formula	space group	functional	m_h* (harmonic average over directions) [m_e]	enthalpy of mixing ΔH_mix from the Pm end members Cs2KRbAu2P2 and Cs2KRbAg2P2 [meV/atom]
Cs2KRbAgAuP2	P1	AM05	1.482	-1.175